Simulation summary

compound; case; theory; remark; electronic reaction energy [eV]; reaction free energy with each gas at 1 bar (200 °C) [eV]; reaction free energy with each gas at 1 bar (300 °C) [eV]; reaction free energy with each gas at 1 bar (400 °C) [eV]
reaction Mo(acac)3(g) + 3/2 Si2H6(g) → Mo(s) + 3 SiH3OC(CH3)(CHC(CH3)(O))(g); acac: acetylacetonate; r²SCAN+rVV10//rev-vdW-DF2; this method missed its lab check, putting depositions too far uphill; 0.16; -0.25; -0.35; -0.45